Simulation summary

beta-CaCr2O4, (001) surface, O termination above CaO
functional: r2SCAN+U
outward displacement of the outermost O atoms relative to the slab centre: -0.13 Å

B3 AlAs, (110) surface, AlAs termination above AlAs
functional: r2SCAN meta-GGA
outward displacement of the outermost Al atoms relative to the slab centre: -0.47 Å
outward displacement of the outermost As atoms relative to the slab centre: 0.20 Å

Li2AgPb (F-43m), (100) surface, ending in half a plane of LiAg over LiPb
functional: r2SCAN meta-GGA
outward displacement of the outermost Li atoms relative to the slab centre: -0.09 Å
outward displacement of the outermost Ag atoms relative to the slab centre: -0.54 Å

Hf2CuSi4 (Cmcm, orthorhombic), (010) surface, Si termination above Hf
functional: r2SCAN meta-GGA
outward displacement of the outermost Si atoms relative to the slab centre: -0.24 Å

Zr2GaC (R-3m), (10-14) surface, ending in Zr over GaC
functional: r2SCAN meta-GGA
outward displacement of the outermost Zr atoms relative to the slab centre: 0.01 Å

LiBiF4 (I41/a, tetragonal), (001) surface, 2 F termination above LiBi
functional: r2SCAN meta-GGA
outward displacement of the outermost F atoms relative to the slab centre: -0.09 Å

SrGe2 (Pnma), (001) surface, ending in Sr over 2 Ge
functional: r2SCAN meta-GGA
outward displacement of the outermost Sr atoms relative to the slab centre: -0.29 Å

luzonite-type InGa3P4, (100) surface, a half-occupied layer of Ga termination above 2 P
functional: r2SCAN meta-GGA
outward displacement of the outermost Ga atoms relative to the slab centre: -1.09 Å

GdRu2Ge2 (I4/mmm, tetragonal), (101) surface, a half-occupied layer of Gd termination above Ru
functional: r2SCAN meta-GGA
outward displacement of the outermost Gd atoms relative to the slab centre: -0.41 Å

Ca2NiAl3 (P63/mmc), (10-11) surface, ending in half a plane of Ni over Al
functional: r2SCAN meta-GGA
outward displacement of the outermost Ni atoms relative to the slab centre: -0.61 Å

KAlH4P4O14 (P-1, triclinic), (010) surface, a half-occupied layer of KH2 termination above O
functional: r2SCAN+rVV10
outward displacement of the outermost K atoms relative to the slab centre: -0.18 Å

BaRh2B2 (I4/mmm, tetragonal), (001) surface, a half-occupied layer of Ba termination above B
functional: r2SCAN meta-GGA
outward displacement of the outermost Ba atoms relative to the slab centre: -0.28 Å

SnGe3Te4 (R3m), (11-20) surface, ending in half a plane of Ge2Te2 over SnGeTe2
functional: r2SCAN+rVV10
outward displacement of the outermost Ge atoms relative to the slab centre: -0.39 Å
outward displacement of the outermost Te atoms relative to the slab centre: -0.09 Å

LaScGe (I4/mmm, tetragonal), (001) surface, La termination above Ge
functional: r2SCAN meta-GGA
outward displacement of the outermost La atoms relative to the slab centre: -0.12 Å

SrAu2SiSe4 (I222), (001) surface, ending in 2 Se over SrAu2Si
functional: r2SCAN+rVV10
outward displacement of the outermost Se atoms relative to the slab centre: -0.01 Å

thiospinel MnSc2S4, (111) surface, a half-occupied layer of Sc termination above Mn and 3 S
functional: r2SCAN meta-GGA
outward displacement of the outermost Sc atoms relative to the slab centre: -0.43 Å